Simulation summary

D03 GaFe3 / PBEsol / total magnetic moment per atom: 1.47 μB/atom
NbFeNiIn [Imm2] / PBEsol / total magnetic moment per atom: 0.42 μB/atom
InFe5 [#164] / MS2 / total magnetic moment per atom: 2.08 μB/atom
Mn4Mg4Si3Ge [#107] / r²SCAN (remark: not the ground state) / total magnetic moment per atom: 0.83 μB/atom